crystal, space group, theory, remark, mean electron mass [electron masses]
BaBiBO4, C2/m, DFT-PBEsol, -, 0.79
ZrPtSe4, C2/m, rVV10, doubtful: the gap is so narrow that the bands may be inverted, 0.47
BaSrPbS4, P21/m, mBJ, doubtful, 1.24
C7NH3Se, P1, r²SCAN+D3(BJ), doubtful, 0.45